Simulation summary

Calculations on gaseous TeCl2 (name: tellurium dichloride) with CCSD(T)//ωB97X-D3(BJ) (remark: not checked against measurements) yield a vertical ionization energy of 8.85 eV, an adiabatic ionization energy of 8.82 eV, a vertical electron affinity of 0.82 eV and an anion vertical detachment energy of 3.71 eV. Calculations on off-center N on the Al site in Re2Al (I4/mmm) with RPBE + defect scattering theory (remark: not checked against measurements) yield a residual resistivity in the dilute limit (averaged over directions) of 22.5 μΩ cm per at.%. Calculations on a freestanding 1.36-nm-thick (110)-oriented thin film of WSi2 (I4/mmm) (d = 6 ML, current parallel to [1-10], T = 300 K) with r²SCAN (remark: not checked against measurements) yield a ballistic conductance per width (Fermi level shifted by -0.2 eV) of 6.61 G₀/nm, a ballistic conductance per width (Fermi level shifted by -0.1 eV) of 6.74 G₀/nm, a ballistic conductance per width (Fermi level shifted by +0.1 eV) of 7.26 G₀/nm and a ballistic conductance per width (Fermi level shifted by +0.2 eV) of 7.26 G₀/nm. With LAK on r²SCAN geometries, we obtain for an In atom (neighbours O at 2.13, 2.16, 2.18 and 2.24 Å; nearest metal Zn at 3.23 Å; 1.96 Å from the defect) with the most spin in its sphere at an O vacancy (charge +1; the missing O was bonded to 2 In and 2 Zn; nearest metals Zn at 1.9 Å, In at 2.0 Å, In at 2.5 Å, Zn at 3.0 Å and Ga at 3.4 Å) in amorphous multicomponent oxide with In, Ga and Zn cations in a mole ratio of 1:1:2 (remark: a learned potential made the glass; this form is never the stable one in HSE06) a net s spin on the atom (in its PAW sphere) of 0.106 electrons, a net p spin on the atom (in its PAW sphere) of 0.083 electrons and a net d spin on the atom (in its PAW sphere) of 0.006 electrons. Calculations on gaseous GeO(OH) (name: hydroxooxogermanium) with ωB97X-D3(BJ) yield a Hirshfeld charge on the Ge atom of 0.50 e, a Hirshfeld charge on the lone O on the central Ge of -0.36 e, a Hirshfeld charge on the hydroxo ligand of -0.14 e, a Hirshfeld spin population on the Ge atom of 0.39, a Hirshfeld spin population on the lone O on the central Ge of 0.52 and a Hirshfeld spin population on the hydroxo ligand of 0.09. Calculations on the N_C–V_C complex in 4H-SiC (most stable geometry for each charge state) with r²SCAN (remark: not checked against measurements) yield a relaxation volume (charge 0) of -2.5 Å³, a slope of the formation energy with tensile biaxial strain in the (001) plane (charge 0) of 282 meV/%, a slope of the formation energy with tensile strain under uniaxial stress along [100] (charge 0, minimum over orientations) of -6 meV/% and a slope of the formation energy with tensile strain under uniaxial stress along [100] (charge 0, maximum over orientations) of 172 meV/%. Calculations on the transition state of the gas-phase ligand exchange Ni(CH2CHCH2)Cp + Si2H6 → NiHCp + CH2CHCH2SiH2SiH3 (singlet PES) with ωB97X-D3(BJ) yield a Si-C distance (forming bond) of 2.04 Å and a Si-C Mayer bond order (forming bond) of 0.68. Calculations on the gas-phase dissociative electron attachment e⁻ + ZnMe(SiH3) → ZnMe + SiH3⁻ with ωB97M-V//ωB97X-D3(BJ) (remark: not checked against measurements) yield a thermochemical threshold energy at 0 K of 1.58 eV. With r²SCAN+rVV10, we obtain for Cr on Mo's site beside O on S's site in free-standing monolayer 2H-MoS2 (remark: not checked against measurements) a formation energy when neutral (from bcc Cr, O2 gas, bcc Mo and α-S) of -0.16 eV. Calculations on the V_Ge–V_Si complex in zinc-blende Si0.5Ge0.5 (an ordered alloy, charge -3, spin 1/2, about C1 symmetry, nucleus: Ge with 3 Si at 2.43 to 2.45 Å, 3.3 Å from the atom with the most spin) with DD-PBE0 on HSE06 geometries (remark: sensitive to the k-mesh; rough, as it's sensitive to the k-mesh; the isotropic part lacks core polarization) yield an isotropic ⁷³Ge hyperfine coupling a of -17.9 MHz and an axial ⁷³Ge hyperfine coupling b (A∥ = a + 2b) of -0.45 MHz. Calculations on substrate-free 1L h-BN with one adsorbed Au atom with rev-vdW-DF2 (remark: the conduction band edge is a weakly bound state; such values missed their lab check) yield a transition level below conduction band (+1/0) of 4.65 eV and a transition level below conduction band (0/-1) of 1.86 eV. Calculations on the gas-phase dissociative ionization e⁻ + GaMe(OAc) → Ga(OAc)⁺ + CH3 + 2 e⁻ with ωB97M-V//ωB97X-D3(BJ) (remark: not checked against measurements) yield a thermochemical threshold energy at 0 K of 9.99 eV. With r²SCAN+rVV10, we obtain for the reaction [C4H9S]* + Ru(tmm)(CO)3 → [C4H9S]Ru(tmm)(CO)2* + CO (Ru(tmm)(CO)3 = tricarbonyl(trimethylenemethane)ruthenium) at a full inhibitor layer of butanethiol (bound by BuSH → C4H9S* + H*; 5.1 per nm²), less one molecule per cell, on bare C54-TiSi2(001) (1.57 nm² cell) (remark: not checked against measurements; a higher saddle may lie on the way; an unconfirmed saddle; the slab has a lower form) a transition-state energy (relative to the separated reactants) of 1.40 eV and an activation barrier (from the adsorbed state) of 1.88 eV. With harmonic transition-state theory on RPBE//rev-vdW-DF2, we obtain for MoO2I* → MoO2* + I* on Mo(321) a log10 of the forward rate constant in s⁻¹ (200 °C) of 11.2, a log10 of the forward rate constant in s⁻¹ (300 °C) of 11.3, a log10 of the forward rate constant in s⁻¹ (400 °C) of 11.5 and a log10 of the backward rate constant in s⁻¹ (300 °C, per site at unit coverages) of 1.8. Calculations on Si–O bond cleavage in SiF3-OSiH3 (a cluster model of SiO2) by H3PO4 in aqueous solution (3 additional explicit water molecules, 1 M etchant, associative mechanism) with DLPNO-CCSD(T)/CBS//B3LYP-D4 plus ωB97M-V/SMD solvation (remark: this method missed its lab check) yield a Gibbs energy of the product complex relative to the separated reactants (25 °C) of 43.1 kJ/mol. With RPBE ΔSCF on r²SCAN+rVV10 geometries, we obtain for an O atom (bonded to C and Hf; one of 2 alike) of intact adsorbed Hf(OMe)4 on clean Cu(111) (θ = 1.14 nm⁻²) (remark: not checked against measurements; the hole is probably overscreened in this small cell; a charge-transfer final state, so the main line may lie higher) a core-level O 1s binding-energy shift (relative to O bonded to C and Hf in gaseous Hf(OMe)4, after adding the adsorbate-free surface's work function) of -0.88 eV.